Formula; Symmetry; Method; Bulk elastic modulus [GPa]
tetragonal Li4Rb4Se3Te; #107; PET-OMat-S (machine-learned potential); 19
Li2TaNbO6; Amm2; PET-OMat-S (machine-learned potential); 70
Sr2ZrPdO6; Fm-3m; LC-ωPBE; 192
rhombohedral BaBiBrSr; #166; rev-vdW-DF2; 25